First-principles data

Formula; Symmetry; Functional; Result
AgMgSe2O6; C2/m, No. 12; r2SCAN meta-GGA; "EFG tensor eigenvalue Vzz for Ag 5.08 ×10²¹ V/m²; EFG asymmetry (Ag) 0.66; EFG tensor eigenvalue Vzz for Mg -1.68 ×10²¹ V/m²; EFG asymmetry (Mg) 0.22; absolute value of the nuclear quadrupole coupling constant of magnesium 8.10 MHz; max. NQR freq. (Mg) 2.41 MHz"
Co3MgBiO8; R-3m, No. 166; r²SCAN+U; "EFG tensor eigenvalue Vzz for Bi -36.9 ×10²¹ V/m²; EFG asymmetry (Bi) 0.00; absolute value of the nuclear quadrupole coupling constant of bismuth 376 MHz; max. NQR freq. (Bi) 62.7 MHz; EFG tensor eigenvalue Vzz for Mg 0.077 ×10²¹ V/m²; EFG asymmetry (Mg) 0.00"